CCCH2CHC(O)O on Ir(100) by r2SCAN+rVV10//rev-vdW-DF2 (remark: the same calculation in rev-vdW-DF2 missed its lab check) → formation energy (against CH4(g), H2O(g) and H2(g)) 5.48 eV
nitrogen vacancy (V_N) in the vicinity of the Al2O3/Al0.25Ga0.75N(0001) interface, 0.9 Å into the Al0.25Ga0.75N from interface 2, the N face, (000-1), of Al0.25Ga0.75N against Al2O3, at a site bonded to 1 Al + 3 Ga, Fermi level at the VBM of Al0.25Ga0.75N, against N2 molecules by HISS (remark: one site in one model; not checked against measurements) → formation energy (charge +2) -1.64 eV, formation energy (charge +1) -0.20 eV, formation energy (charge 0) 3.96 eV, formation energy (charge -1) 8.53 eV
Hf(HN(CH3)2)(N(CH3)2)2Cp(NH) adsorbed on Hf/N-terminated HfN(100) by RPBE//rev-vdW-DF2 (remark: the same calculation in rev-vdW-DF2 missed its lab check; some starts fell apart, so it may be short-lived) → formation energy (against Hf(s), CH4(g), NH3(g) and H2(g)) 10.61 eV
CH2C(C)CH adsorbed on the Al/Cu-terminated (101) surface of θ-CuAl2 by RPBE//rev-vdW-DF2 (remark: the same calculation in rev-vdW-DF2 missed its lab check) → formation energy (against CH4(g) and H2(g)) 6.58 eV